formula & symmetry & system & functional & result \\
\hline
TaP & I4$_{1}$md, tetragonal & under uniaxial strain of -2.4% in the [001] direction & r2SCAN meta-GGA & min. optical phonon freq. at Γ (imag. as negative) 144.3 cm^-1 \\
quaternary Heusler MnCoNiSn & - & - & PBEsol+SOC & electronic density of states near the Fermi level (within about 0.2 eV) 0.842 states/eV per atom; largest on-site spin moment 3.444 Bohr magnetons; maximum absolute m$_{orb}$ over all atomic sites 0.054 Bohr magnetons \\